Calculated properties

chlorinated m-HfO2(-111) with 2.3 on-top Cl and 6.9 bridge-site Cl per nm², recoil ejection of O from the surface, kick along the outward normal to the O atom, which has 4 O-Hf bonds to the surface and lies 3.14 Å below the highest atom, 1.31 nm² cell at 0 K, one trajectory after a recoil of 13.65 eV | r²SCAN molecular dynamics | gain in potential energy (at 40.7 fs) 9.32 eV | gain in potential energy (at 49.42 fs) 10.02 eV | gain in potential energy (at 57.36 fs) 10.54 eV | gain in potential energy (at 67.59 fs) 10.73 eV | gain in potential energy (at 77.73 fs) 10.77 eV | gain in potential energy (at 87.86 fs) 10.87 eV
rearranged form of amorphous Al2O3 with OH, recoil ejection of OH from the surface, kick along the outward normal to the group OH as a whole, which has 1 O-Al bond to the surface and whose O lies 0.41 Å below the highest atom, 1.11 nm² cell at 0 K, one trajectory after a recoil of 7.591 eV | r²SCAN molecular dynamics (remark: a learned potential made the glass) | gain in potential energy (at 5.96 fs) 1.23 eV | gain in potential energy (at 12.73 fs) 2.93 eV | gain in potential energy (at 20.79 fs) 4.29 eV | gain in potential energy (at 29.79 fs) 5.29 eV | gain in potential energy (at 43.29 fs) 5.95 eV | gain in potential energy (at 58.29 fs) 6.27 eV